Computed values

Crystal, System, Functional, Remark, Result
amorphous Al3O3N, "one Kr atom, at one cell's bottleneck, in a ring of 6 Al, 3 N and 3 O atoms, centred 1.59 Å from the nearest atom of the undisturbed glass, closest contact Kr to Al 2.43 Å, at the transition state", r2SCAN+rVV10, "a learned potential made the glass; bonds of the glass change; one of the path's saddles is unconfirmed, so the barrier may be too low; a lower path may be missing", highest harmonic eigenfrequency of the guest with the glass immobilised 230 cm-1; 2nd highest harmonic frequency of the guest (host atoms fixed) 190 cm-1
amorphous TiSi2O6, "one CH4 molecule, at one cell's bottleneck, in a ring of 4 Ti, 4 Si and 8 O atoms, centred 1.79 Å from the nearest atom of the undisturbed glass, closest contact H to O 2.20 Å, at the transition state", r2SCAN+rVV10, a learned potential made the glass; bonds of the glass change, harmonic wavenumber ν̃ of the 13th highest guest mode in a rigid glass matrix 290 cm-1; harmonic wavenumber ν̃ of the 14th highest guest mode in a rigid glass matrix 230 cm-1
GeO2 in the amorphous state, "one Ar atom, at one cell's bottleneck, in a ring of 7 Ge and 7 O atoms, centred 2.11 Å from the nearest atom of the undisturbed glass, closest contact Ar to O 2.73 Å, at the transition state", r2SCAN+rVV10, a learned potential made the glass, highest harmonic eigenfrequency of the guest with the glass immobilised 200 cm-1; 2nd highest harmonic frequency of the guest (host atoms fixed) 150 cm-1
HfAl2O5 in the amorphous state, "one Ar atom, most favorable site in one cell, center to nearest glass atom 2.03 Å before insertion, shortest contact after insertion 2.67 Å for Ar–O, no thermal motion", r2SCAN+rVV10, a learned potential made the glass; bonds of the glass change, highest harmonic eigenfrequency of the guest with the glass immobilised 240 cm-1; 2nd highest harmonic frequency of the guest (host atoms fixed) 220 cm-1; rigid-host harmonic frequency ω of guest mode 3 (in descending order of frequency) 130 cm-1
amorphous GeS2, "one Kr atom, at one cell's bottleneck, centred 2.32 Å from the nearest atom of the undisturbed glass, closest contact Kr to S 3.10 Å, at the transition state", r2SCAN+rVV10, a learned potential made the glass, highest harmonic eigenfrequency of the guest with the glass immobilised 100 cm-1; 2nd highest harmonic frequency of the guest (host atoms fixed) 90 cm-1
As2Se3 in the amorphous state, "one NH3 molecule, most favorable site in one cell, center to nearest glass atom 2.76 Å before insertion, shortest contact after insertion 2.42 Å for N–As, no thermal motion", r2SCAN+rVV10, a learned potential made the glass, highest harmonic eigenfrequency of the guest with the glass immobilised 3510 cm-1; 2nd highest harmonic frequency of the guest (host atoms fixed) 3500 cm-1; rigid-host harmonic frequency ω of guest mode 3 (in descending order of frequency) 3390 cm-1; harmonic wavenumber ν̃ of the 4th highest guest mode in a rigid glass matrix 1620 cm-1; harmonic wavenumber ν̃ of the 5th highest guest mode in a rigid glass matrix 1600 cm-1; harmonic wavenumber ν̃ of the 6th highest guest mode in a rigid glass matrix 1160 cm-1
Na2Si2O5 in the amorphous state, "one Ar atom, most favorable site in one cell, center to nearest glass atom 3.01 Å before insertion, shortest contact after insertion 3.04 Å for Ar–Na, no thermal motion", r2SCAN+rVV10, a learned potential made the glass, highest harmonic eigenfrequency of the guest with the glass immobilised 80 cm-1; 2nd highest harmonic frequency of the guest (host atoms fixed) 60 cm-1; rigid-host harmonic frequency ω of guest mode 3 (in descending order of frequency) 30 cm-1
amorphous GeSe2, "one CH4 molecule, at one cell's lowest site, centred 3.27 Å from the nearest atom of the undisturbed glass, closest contact H to Se 2.88 Å, at rest", r2SCAN+rVV10, a learned potential made the glass, harmonic wavenumber ν̃ of the 7th highest guest mode in a rigid glass matrix 1310 cm-1; harmonic wavenumber ν̃ of the 8th highest guest mode in a rigid glass matrix 1300 cm-1; harmonic wavenumber ν̃ of the 9th highest guest mode in a rigid glass matrix 1300 cm-1; harmonic wavenumber ν̃ of the 10th highest guest mode in a rigid glass matrix 250 cm-1; harmonic wavenumber ν̃ of the 11th highest guest mode in a rigid glass matrix 210 cm-1; harmonic wavenumber ν̃ of the 12th highest guest mode in a rigid glass matrix 170 cm-1